| crystal | system | method | remark | result |
|---|---|---|---|---|
| F-covered Mo(110) (8.0 F atoms per nm² on the terrace) | etch step *MoF3 + *F → MoF4(g) (the Mo is an adatom, and takes F from the terrace), 1.12 nm² surface cell | r2SCAN+rVV10 | not checked against measurements; the open-shell product is less sure | overall reaction energy to the desorbed products 3.84 eV; desorption energy of the product molecule 4.07 eV |
| SiOCH, modeled as methylated amorphous SiO2 with 2.8 Si-CH3 and 1.4 OH per nm² | reaction OH* + AcOH → OAc* + H2O (AcOH = acetic acid), 1.45 nm² supercell | HSE06-D3(BJ)//r2SCAN+rVV10 | not checked against measurements; one patch of a glass that a learned potential made; the slab may have a lower form | reaction energy from the separated reactants to the adsorbed products -0.33 eV; overall energy change of reaction from isolated reactants to isolated products 0.06 eV; desorption energy E_des of the gas-phase product 0.39 eV |
| dissociation of adsorbed SiH2OH into adsorbed SiHOH and H on W(110) | - | optB88-vdW//rev-vdW-DF2 | not checked against measurements | ΔE of reaction with adsorbates at infinite separation -0.38 eV |
| AlH2(CH3O)* dissociation to AlH2* + CH3O* on Al3Ta(110)-Al | - | optB88-vdW//rev-vdW-DF2 | this method puts whole depositions too far uphill | ΔE of reaction with adsorbates at infinite separation 0.68 eV |
| the reaction NH2NH* → NHNH* + H* on Ru(10-15) | - | rev-vdW-DF2 | not checked against measurements | ΔE of reaction with adsorbates at infinite separation -0.52 eV |
| reaction TiCpCl3* + SiI3* → TiCpCl2* + SiClI3* on Si-terminated C54-TiSi2(111) | - | r2SCAN+rVV10//rev-vdW-DF2 | this method puts whole depositions too far uphill | ΔE of reaction with adsorbates at infinite separation 0.61 eV |
| the reaction CH3CH2C(O)CHCHC* → CH3CHC(O)CHCHC* + H* on Rh(211) | - | rev-vdW-DF2 | not checked against measurements | ΔE of reaction with adsorbates at infinite separation -0.17 eV |
| the reaction Ta(NH3)F4* → Ta(NH3)F3* + F* on N-terminated ε-TaN(10-11) | - | r2SCAN+rVV10//rev-vdW-DF2 | this method puts whole depositions too far uphill | ΔE of reaction with adsorbates at infinite separation -0.49 eV |
| a-HfO2 with a surface OH coverage of 6.7 per nm² | reaction O-H* + BuCHCH2 → O-(BuCHCH2·H)* (BuCHCH2 = 1-hexene), 1.19 nm² supercell | HSE06-D3(BJ)//r2SCAN+rVV10 | not checked against measurements; includes a surface proton's move; one patch of a glass that a learned potential made | E(adsorbed products) − E(separated reactants), with the surface annealed -0.80 eV |
| fragmentation of surface-bound Si3H8 into surface-bound SiH3SiH2 and SiH3 on the silicon-terminated (10-11) face of MoSi2 in its hexagonal form | - | optB88-vdW//rev-vdW-DF2 | not checked against measurements; a bond is so stretched that an adsorbate may be little more than its pieces | ΔE of reaction with adsorbates at infinite separation -1.08 eV |
| bare Cu(111) slab | reaction Si(nPr)(OMe)3 → Si(nPr)(OMe)2* + OMe* (Si(nPr)(OMe)3 = trimethoxy(propyl)silane), 1.48 nm² supercell | RPBE//r2SCAN+rVV10 | not checked against measurements | E(adsorbed products) − E(separated reactants), with the surface annealed 1.86 eV |
| β-Si3N4(0001) with 6.0 OH/nm² and 6.0 NH/nm² | reaction O-H* + Hf(NO3)4 → O-Hf(NO3)3* + HNO3, 1.50 nm² supercell | r2SCAN+rVV10 | not checked against measurements; the slab has a lower form | reaction energy from the separated reactants to the adsorbed products -0.79 eV; overall energy change of reaction from isolated reactants to isolated products 0.02 eV; E(separated products) − E(separated reactants), with the surface annealed -0.08 eV; desorption energy E_des of the gas-phase product 0.80 eV |
| Si0.75Ge0.25(001) 2×1, H-covered, strained to Si, −1.0% | reaction H* + H* → H2(g) (recombinative desorption) at the two atoms of one dimer (Ge-H and Ge-H), 2.36 nm² surface cell | r2SCAN+rVV10 | not checked against measurements; one random arrangement of the alloy | reaction energy with products at infinite separation 1.49 eV; ΔE(ads. products), pre-desorption reaction energy 1.44 eV; desorption energy E_des (gaseous product) 0.06 eV |
| HN(CH3)2* dissociation to N(CH3)2* + H* on Ni-terminated δ-Ni2Si(100) (cell axes ordered b < a < c) | - | rev-vdW-DF2 | not checked against measurements | ΔE of reaction with adsorbates at infinite separation 0.32 eV |
| C6* (ring) → C6* (chain) on Ir(211) | chain-C6: a chain of bare carbon atoms, ring-C6: a ring of bare carbon atoms | optB88-vdW//rev-vdW-DF2 | not checked against measurements | ΔE of reaction with adsorbates at infinite separation -1.16 eV |
| bond-scission step CH3C(O)2CHC(CH3)O(a) → acac(a) + O(a) on the Co(0001) slab | acac: acetylacetonate | rev-vdW-DF2 | not checked against measurements | ΔE of reaction with adsorbates at infinite separation -0.85 eV |
| otherwise uncovered germanium (001) surface with 2×1 periodicity | reaction I* + H* → HI(g) (recombinative desorption) at facing atoms of two dimer rows (Ge-I and Ge-H), 2.56 nm² surface cell | RPBE//r2SCAN+rVV10 | not checked against measurements | reaction energy with products at infinite separation 1.24 eV |